LDA predicts that Rb substituting for K in K2HfTaO6 (Fm-3m) (1 in 8) has an average DOS within approximately ±0.4 eV of the Fermi level of 0.484 states/eV per atom.

PBEsol predicts that In_Mn in CsCl-type MnPd (1-in-16 replacement) has an average DOS within approximately ±0.4 eV of the Fermi level of 0.619 states/eV per atom, a spin polarisation of the electronic states near the Fermi level of -4.45 %, a net spin magnetic moment per cell of 4.036 μ_B and a largest local magnetic moment (spin contribution) of 3.883 μ_B.

PBEsol gives Pd_Ag (13-fold site) in Ag4CuIn (No. 123) (1-in-16 replacement) an average DOS within approximately ±0.4 eV of the Fermi level of 0.306 states/eV per atom.

PBEsol gives Al_Ga in Zr5Co2Ga (No. 140) (1-in-4 replacement) an average DOS within approximately ±0.4 eV of the Fermi level of 1.188 states/eV per atom.

r²SCAN predicts that As substituting for P (next to 3 Ir and 6 Mg) in MgIrP (P-62m) (5.56% As) has an average DOS within approximately ±0.4 eV of the Fermi level of 0.215 states/eV per atom.

r²SCAN+rVV10 gives Va_S^{×} in CaCu3S3 (No. 148) (28-atom supercell) an average DOS within approximately ±0.4 eV of the Fermi level of 0.460 states/eV per atom.

N12 gives S_Pt^{×} (site 2 of 3) in VPt3SSe7 (No. 6) (24-atom supercell) an average DOS within approximately ±0.4 eV of the Fermi level of 0.354 states/eV per atom, a spin polarisation of the electronic states near the Fermi level of 39.74 %, a net spin magnetic moment per cell of 2.586 μ_B and a largest local magnetic moment (spin contribution) of 1.294 μ_B.

r²SCAN predicts that ordered Ta0.5Nb0.5Zn3 (No. 25) has an average DOS within approximately ±0.4 eV of the Fermi level of 0.513 states/eV per atom and a formation energy referenced to the P-6m2 phases of TaZn3 and NbZn3 of 1.980 meV/atom.